Computed values

Q: What does r2SCAN give for an In atom (bonded to 5 O; 3.46 Å from the defect) at interstitial H (charge -1; as H on metal; nearest metals Zn at 1.7 Å, Zn at 1.8 Å, Zn at 2.4 Å, Zn at 3.0 Å and Zn at 3.3 Å) in amorphous oxide of In and Zn in the atomic ratio 1:3 (remark: not checked against measurements; a learned potential made the glass; it may ionize in a larger cell; usually not the lowest form at this charge; without the cell's charged background, about 0.2 eV higher per unit of positive charge; with the core hole its sign may differ)?
A: The initial-state In 1s binding-energy shift (relative to its element's mean in the defect-free film) is 0.03 eV and the initial-state In 1s binding-energy shift (relative to the same atom without the defect) is 0.05 eV.

Q: What does r2SCAN give for an O atom (bonded to 1 In and 3 Zn; 2.93 Å from the defect) at an O vacancy (charge 0; the missing O was bonded to 2 In and 2 Zn; nearest metals Zn at 1.7 Å, In at 1.9 Å, In at 2.3 Å, Zn at 2.3 Å and Zn at 2.9 Å) in amorphous oxide of In and Zn in the atomic ratio 1:5 (remark: not checked against measurements; a learned potential made the glass; it may ionize in a larger cell; with the core hole its sign may differ)?
A: The initial-state O 1s binding-energy shift (relative to its element's mean in the defect-free film) is 0.15 eV and the initial-state O 1s binding-energy shift (relative to the same atom without the defect) is 0.14 eV.

Task: estimate the ωB97M-V/SMD//B3LYP-D4 result for the third transition state of NH3-aided water attack on the silicon nitride model cluster Si(NHSiH3)2(NH2)-NHSiH3 in aqueous solution (Si–N cleavage pathway) (3 further explicit waters, etchant at 1 mol/L, associative path; at this point: H transfer).
Answer: Si-N Wiberg bond order (bond to the leaving group) 0.48, intrinsic atomic orbital charge on the central Si 1.73 e and intrinsic atomic orbital charge on the leaving N -1.02 e

Task: estimate the one-shot HSE06 on r2SCAN+rVV10 orbitals and geometries result for a freestanding (001)-oriented film of θ-phase Al2O3 (C2/m, 6 cation layers thick) (indexed on a 11.8 × 2.9 × 5.6 Å cell, 2×1 supercell, 2 O per face replaced by NH, per 34 Å² cell) (remark: not checked against measurements).
Answer: energy change from the bare film (per O replaced by NH, taking up NH3 and giving off H2O, negative if favorable) 0.642 eV

Q: What does PBEsol on HSE06 geometries give for the Ga_Mg-Li_Mg associate in magnesium monoxide (MgO) (charge -1, spin 1/2, about C2v symmetry, nucleus: Mg with 6 O at 2.05 to 2.11 Å, 4.23 Å from the atom with the most spin, mean of 2 alike) (remark: this charge is never the stable one; the isotropic part lacks core polarization)?
A: The isotropic ²⁵Mg hyperfine coupling a is -8.71 MHz and the axial ²⁵Mg hyperfine coupling b (A∥ = a + 2b) is -0.27 MHz.

Task: estimate the r2SCAN result for C on O's site next to a vacancy of O in alpha-quartz SiO2 (P3221) (net spin 1 μB at charge +3 and 0 μB at charge +2, in a metastable form at charge +2) (remark: one charge is never the lowest (negative U); a lower electronic state was found; the pair isn't bound at some charges; an unsure charge correction; this method missed its lab check).
Answer: transition level above valence band (+3/+2) 1.43 eV and transition level below conduction band (+3/+2) 5.18 eV

Task: estimate the RPBE ΔSCF on r2SCAN+rVV10 geometries result for a surface Ta atom (bonded to H and 3 N, and to S of the adsorbate; level with the adsorbate-free surface's top heavy atom) beside reacted EtSH (split into C2H5 (on Ta), S (on Ta) and H (on Ta)) on bare θ-TaN(0001), ending in Ta (surface concentration Γ = 1.12 nm⁻²) (remark: its lab check passed, but had no case like this; the surface is metastable, as it has a lower form; other products may be lower).
Answer: core-level Ta 4f7/2 binding-energy shift (relative to the substrate's own line) -0.55 eV

Task: estimate the HSE06 on r2SCAN geometries result for an O atom (bonded to 1 In, 1 Ga and 2 Zn; 2.70 Å from the defect) at an O vacancy (charge +2; the missing O was bonded to 2 In, 1 Ga and 1 Zn; nearest metals In at 2.3 Å, Zn at 2.5 Å, Ga at 2.8 Å, In at 2.8 Å and Ga at 3.0 Å) in a-In–Ga–Zn–O with cation ratio In:Ga:Zn = 1:1:2 (remark: such values missed their lab check; a learned potential made the glass).
Answer: quadrupole coupling C_Q of ¹⁷O -1.59 MHz

Q: What does LAK on r2SCAN geometries give for an In atom (bonded to 6 O; to 5 O without the defect; 3.23 Å from the defect) at an O vacancy (charge +2; the missing O was bonded to 3 Ga; nearest metals Ga at 2.0 Å, Ga at 2.1 Å, Ga at 2.2 Å, In at 3.2 Å and Ga at 3.7 Å) in amorphous oxide of In and Ga in the atomic ratio 1:2 (remark: such values missed their lab check, which had only other elements; a learned potential made the glass; includes a lasting rearrangement of the glass; the sign means little, as η is near 1)?
A: The quadrupole coupling C_Q of ¹¹⁵In is -300 MHz.

Task: estimate the transition-state theory with Eckart tunneling on PBE0-D3(BJ)//ωB97X-D3(BJ) result for the gas-phase ligand exchange WHF5 + AlH3 → WH2F4 + AlH2F (remark: not checked against measurements; in ωB97M-V at 300 °C it's limited by collisions, so only an upper bound; one step's saddle wasn't found in DFT; overstated, as the saddle lies below the reactants; the pair may be trapped as a complex).
Answer: log10 of the rate constant in cm³ molecule⁻¹ s⁻¹ (100 °C, high-pressure limit) -9.4, log10 of the rate constant in cm³ molecule⁻¹ s⁻¹ (200 °C, high-pressure limit) -9.3, log10 of the rate constant in cm³ molecule⁻¹ s⁻¹ (300 °C, high-pressure limit) -9.3 and log10 of the rate constant in cm³ molecule⁻¹ s⁻¹ (400 °C, high-pressure limit) -9.2

Q: What does r2SCAN+rVV10 give for the reaction TiCl4 → TiCl3* + Cl* (dissociative adsorption) on bare Cu2O(111) (cell area 1.24 nm²) (remark: not checked against measurements; other bonds change too)?
A: The reaction energy (from the separated reactants to the product) is -2.84 eV.

Q: What does r2SCAN+rVV10//rev-vdW-DF2 give for the elementary step Hf(NH2)F2* → Hf(NH)F2* + H* at the Hf/N-terminated (100) surface of HfN (remark: this method puts whole depositions too far uphill)?
A: The reaction energy (each species adsorbed separately) is -0.35 eV.

Task: estimate the TASK on r2SCAN geometries result for Be-substituted GaAlAs2 (P-4m2, 3.12% of Ga atoms replaced, dopant density 3.4×10²⁰ cm⁻³) (neutral dopants arranged periodically in an ordered alloy, fixed undoped r2SCAN cell, without spin-orbit interaction) (remark: not checked against measurements).
Answer: Fermi level below the valence band edge (undoped host with as many holes in jellium) 0.126 eV

Task: estimate the r2SCAN ΔSCF result for a Zn atom (neighbours O at 1.93, 1.95 and 2.18 Å; H at 1.60 Å; nearest metal Zn at 2.82 Å; 1.6 Å from the defect) at interstitial H (charge -1; as H on metal; nearest metals Zn at 1.6 Å, Zn at 1.8 Å, In at 2.6 Å, Ga at 3.1 Å and Ga at 3.4 Å) in a-In–Ga–Zn–O with cation ratio In:Ga:Zn = 2:3:1 (remark: not checked against measurements; a learned potential made the glass; usually not the lowest form at this charge; includes a lasting rearrangement of the glass; without the cell's charged background, about 0.2 eV higher per unit of positive charge).
Answer: core-level Zn 2p binding-energy shift (relative to its element's mean in the defect-free film) 0.70 eV

Q: What does r2SCAN give for chlorine trapped by the oxygen vacancy in tetragonal iridium(IV) oxide (IrO2) (P42/mnm, No. 136) (Cl coordinated by 3 Ir and 5 O) (remark: rough, from a coarse k-mesh)?
A: The relaxation volume is 9.8 Å³.

Q: What does harmonic transition-state theory on RPBE//rev-vdW-DF2 give for the reaction H2O* → OH* + H* on Ru(0001) precovered with 1.3 hfac per nm² (1.59 nm² cell, hfac: hexafluoroacetylacetonate) (remark: the barrier may be too high, as the path starts above the reactants' lowest state; any barrier to entering the layer is left out)?
A: The log10 of the reaction probability per collision from the gas (300 °C, if the layer doesn't block it) is -8.6.